First-principles data

[HSE06] rutile SnO2 [P42/mnm], Zn on Sn's site next to a vacancy of O, charge +1, spin 1/2, about Cs symmetry, nucleus: Sn with 6 O at 1.99 to 2.17 Å, 2.17 Å from the atom with the most spin (remark: the isotropic part lacks core polarization): smallest-magnitude principal value of the ¹¹⁹Sn hyperfine tensor = 117 MHz, A(¹¹⁹Sn) principal value (middle in magnitude) = 122 MHz, A(¹¹⁹Sn) principal value (largest in magnitude) = 139 MHz